Simulation summary

crystal; symmetry; case; method; remark; lattice thermal conductivity perpendicular to the c axis at 300 K [W m⁻¹ K⁻¹]; κph(300 K) along c [W m⁻¹ K⁻¹]
4H-CSi; P63mc; Ti_i, 4H polytype, charge state +2, spin S = 2/2, scattering by free carriers excluded, 1·10²⁰ defects per cm³; HSE06 (partly with r2SCAN force constants) + T-matrix and Boltzmann transport; "the same calculation in r2SCAN missed its lab check on dopants that give free carriers; the defect's scattering is probably a little low; leaves out scattering by the defect's spin or reorientation; from a small supercell, whose images affect the defect strongly"; 244; 207
beta-N4Si3; -; Ga_Si, charge state q = 0, spin S = 1/2, defect density 1×10²⁰ cm⁻³; r2SCAN + T-matrix and Boltzmann transport; "this method missed its lab check; leaves out scattering by the defect's spin or reorientation; may not be converged in the phonon mesh; this method makes the pure crystal's conductivity far too high; sensitive to a small gap between the defect's levels"; 64.2; 115